| Formula | System | Theory | Remark | Result |
|---|---|---|---|---|
| amorphous InGaZnO4 quenched at 3 K/ps | O atom (of a hydroxyl; neighbours Zn at 1.99 Å (which has 5 O), Zn at 2.00 Å (4 O), In at 2.24 Å (7 O); H at 0.984 Å; 0.98 Å from the defect) at interstitial H (charge -1; as a hydroxyl; nearest metals Ga at 2.4 Å, Zn at 2.5 Å, Zn at 2.6 Å, In at 2.7 Å and In at 2.8 Å) | HSE06 ΔSCF on r²SCAN geometries | a learned potential made the glass; metals trap two of the electrons, and in HSE06 such forms are almost never as stable as charge +1; includes a lasting rearrangement of the glass; without the cell's charged background, about 0.2 eV higher per unit of positive charge | ΔBE(O 1s) relative to the O mean in the defect-free film 1.02 eV |
| amorphous HfO2 with 6.7 OH per nm² | O atom (in CHO2; bonded to C, and to Hf of the surface; one of 2 alike) of reacted HCOOH (split into CHO2 (on Hf) and H (on O)), coverage 0.84 per nm² | r²SCAN ΔSCF on r²SCAN+rVV10 geometries | not checked against measurements; one small patch, and a learned potential made the glass; other products may be lower | O 1s CLS vs. C-bonded O in gas-phase HCOOH -2.56 eV; initial-state contribution to the O 1s core-level shift relative to O bonded to C in gas-phase HCOOH -0.47 eV; O 1s BE shift due to final-state effects, referenced to O bound to C in HCOOH vapor -2.09 eV |